First-principles data

crystal & space group & functional & result \\
\hline
InAl5As6 & Cm & PBE & calculated E$_{gap}$ 1.20 eV \\
TiSiO$_4$ & No. 65 & HSE06 & calculated minimum direct band gap 2.684 eV \\